Sr₂Cu₄AlSi (space group P3̄m1) by r²SCAN -> C11 161 GPa, C12 52.7 GPa, C13 17.2 GPa, C33 105 GPa, C44 13.5 GPa, C14 -0.8 GPa
Mg₃Pd₂In (space group P4/mmm) by r²SCAN -> interband part of Im ε(ω) at a photon energy of 0.5 eV 118, interband part of Im ε(ω) at a photon energy of 0.75 eV 42, interband part of Im ε(ω) at a photon energy of 1 eV 21, interband part of Im ε(ω) at a photon energy of 1.25 eV 22, interband part of Im ε(ω) at a photon energy of 1.5 eV 33, interband part of Im ε(ω) at a photon energy of 2 eV 14
Tl₃Y₂SbS₆ (space group C2/m) by r2SCAN+rVV10 -> electron effective mass me* at 5° to [101̄] 0.15 m_0, me* along [101] 0.41 m_0, effective mass of electrons along the crystallographic b axis 0.48 m_0
SrGa₂AlGe (space group Imm2) by r²SCAN -> ρ × λ (worst axis) 37.2 ×10⁻¹⁶ Ω m²